{"compound": "TaVO₅", "space_group": "P1", "system": "lattice parameters set to TaNbO₅ values", "method": "DFT-PBE", "⟨dNN⟩ [angstrom]": 1.817, "average of the 6 shortest interatomic distances from the V site [angstrom]": 2.007}
{"compound": "C3Si5", "space_group": "P3m1", "method": "DFT-PBE", "atomic volume [Å^3/atom]": 11.8}
{"compound": "CsKPb2I6", "space_group": "P4/mmm", "method": "DFT-PBEsol", "conduction-band effective mass [m_0]": 0.15}
{"compound": "InYAlN₃", "space_group": "P2₁", "method": "PET-OMat-S+D3(BJ) (machine-learned potential)", "VRH shear modulus G [GPa]": 52.81, "Hill-averaged Young's modulus [GPa]": 140.9, "ν_VRH": 0.334, "vL (polycrystal) [km s⁻¹]": 6.324, "transverse acoustic velocity vT in polycrystalline form [km s⁻¹]": 3.155, "Debye temperature derived from elastic moduli [K]": 434.9}